DFT results

[r2SCAN+rVV10] methyl-terminated OSG (SiCOH) with Me/Si ≈ 0.67 (Si27C18O45H54 cell), reaction Si-O + HF → Si-F + H-O of one molecule with one Si-O bond, initial state with the molecule adjacent, one site selected for a low TS, site geometry: d(Si–O) = 1.64 Å, ∠Si–O–Si = 127°, neighbors: 3 O + 1 C (attacked Si), 2 Si (leaving O) (remark: the glass is a bond-switching model): separation between the Si under attack and the departing O = 1.67 Å, d(Si–F) between the attacked atom and the F from the molecule = 3.74 Å, d(F_molecule–H_transferred) = 0.96 Å, distance between the leaving O and the transferred H = 1.62 Å